Simulation summary

Within r²SCAN+rVV10, the (10-11) trigonal Al2Si2Tb surface [P-3m1, #164] is found to have a surface energy per unit area of 1.02 J m⁻².
the (20-1) monoclinic P2Se2Te surface [C2/m, #12] was studied in r²SCAN+rVV10, where its surface energy per unit area equals 0.28 J m⁻².
Within r²SCAN, the (010) orthorhombic LiO3Sc2 surface [Cmmm, #65] is found to have a surface energy per unit area of 1.06 J m⁻².
Within r²SCAN, the (012) monoclinic GaLaTe2 surface [P21/m, #11] is found to have a surface energy per unit area of 0.43 J m⁻².
the (0001) hexagonal B4ScY surface [P6/mmm, #191] was studied in r²SCAN, where its surface energy per unit area equals 2.72 J m⁻².
Within r²SCAN+rVV10, the (011) orthorhombic Cl2I2Ta surface [Immm, #71] is found to have a surface energy per unit area of 0.13 J m⁻².
the (310) A15 Nb3Sb surface was studied in r²SCAN, where its surface energy per unit area equals 2.18 J m⁻².
The (103) surface of Zr2Ge [I4/mcm] was studied in PBEsol, where its surface energy per unit area equals 2.22 J m⁻².
Within r²SCAN, the (112) surface of NbNiSi [Pnma] (no spin) is found to have a surface energy per unit area of 2.46 J m⁻².
the (111) orthorhombic Ag3Cl7Pb2 surface [Cmc21, #36] was studied in r²SCAN+rVV10, where its surface energy per unit area equals 0.34 J m⁻².
the (111) orthorhombic Al9Co3Nd2 surface [Cmcm, #63] (without spin polarization) was studied in r²SCAN, where its surface energy per unit area equals 1.71 J m⁻².
The (010) surface of Sr5Rh14B10 [Fmmm] was studied in r²SCAN, where its surface energy per unit area equals 1.54 J m⁻².
Within r²SCAN, the (001) orthorhombic strontium zirconate surface [Cmcm, #63] is found to have a surface energy per unit area of 1.21 J m⁻².
Within r²SCAN+rVV10, the (001) tetragonal NdSb2Th surface [I41/amd, #141] is found to have a surface energy per unit area of 0.78 J m⁻².
Within r²SCAN, the (023) surface of Ti4GaC2 [Cmcm] is found to have a surface energy per unit area of 2.23 J m⁻².
Within r²SCAN, the (11-21) trigonal Ba3N8O6P6 surface [P-3, #147] is found to have a surface energy per unit area of 0.92 J m⁻².
Within r²SCAN, the (111) orthorhombic calcium bismuth tantalate surface is found to have a surface energy per unit area of 1.01 J m⁻².
Within r²SCAN, the (110) orthorhombic Ag3LiO4 surface [Cmmm, #65] is found to have a surface energy per unit area of 0.71 J m⁻².
the (11-26) rhombohedral lithium antimonate surface [R3c, #161] was studied in r²SCAN (remark: may be polar), where its surface energy per unit area equals 1.72 J m⁻².
Within r²SCAN, the (120) orthorhombic AsCu3S2Se2 surface [Pmn21, #31] is found to have a surface energy per unit area of 0.24 J m⁻².
Within r²SCAN, the (120) surface of TlMnCl3 [Pnma] is found to have a surface energy per unit area of 0.25 J m⁻².
the (010) monoclinic SSe3Zr2 surface [Pm, #6] was studied in r²SCAN+rVV10, where its surface energy per unit area equals 0.81 J m⁻².
the (221) A15 HgZr3 surface was studied in r²SCAN, where its surface energy per unit area equals 1.89 J m⁻².
The (110) surface of Ag2MgGeTe4 [I-4] was studied in r²SCAN, where its surface energy per unit area equals 0.40 J m⁻².
Within r²SCAN, the (10-17) magnesium metagermanate ilmenite surface is found to have a surface energy per unit area of 1.31 J m⁻².
Within r²SCAN, the (01-12) surface of ZrFe6Ge4 [R-3m] is found to have a surface energy per unit area of 1.40 J m⁻².
the (101) orthorhombic AsRhTi surface [Pnma, #62] was studied in PBEsol, where its surface energy per unit area equals 1.93 J m⁻².
the (01-12) rhombohedral CoFe6Si surface [R-3m, #166] was studied in r²SCAN, where its surface energy per unit area equals 2.56 J m⁻².
Within r²SCAN, the (110) tetragonal IrZr3 surface [I-42m, #121] is found to have a surface energy per unit area of 1.72 J m⁻².
Within r²SCAN, the (0001) rhombohedral Co8TaTi3 surface [R3m, #160] is found to have a surface energy per unit area of 2.65 J m⁻².
Within r²SCAN, the (023) surface of NiTi2O5 [Cmcm] is found to have a surface energy per unit area of 0.87 J m⁻².
the (101) tetragonal NiSn3Sr surface [I4mm, #107] (without spin polarization) was studied in r²SCAN, where its surface energy per unit area equals 0.72 J m⁻².